Computed values

## PbGe in F-43m, No. 216
PBEsol results
formation energy per atom: 0.3 eV/atom

## Sn2In4Au3 in P-3m1, No. 164
SCAN results
formation energy per atom: -0.3 eV/atom

## ZnLiPO4 in Pnma, No. 62
PBEsol results
formation energy per atom: -2.2 eV/atom

## ZnGeS2 in P4mm, No. 99
rev-vdW-DF2 results
formation energy per atom: -0.2 eV/atom